Calculated properties

With RPBE, we obtain for a sheet of TaRhTe₂S₂ (remark: doubtful: it includes the strain energy of another functional's geometry) an enthalpy of mixing from the two-dimensional end members TaRhTe₄ and TaRhS₄ of the same structure type of -46.27 meV atom⁻¹.